DFT results

r²SCAN+U gives Cr2MoSiO6 (P1) (at 300 K) a lattice thermal conductivity κL of an individual 100 nm crystallite along the a axis of 6.3 W m-1 K-1, a lattice thermal conductivity along the b axis within a single 100 nm grain of 6.7 W m-1 K-1 and an intragrain lattice thermal conductivity along c for a grain size of 100 nm of 7.3 W m-1 K-1.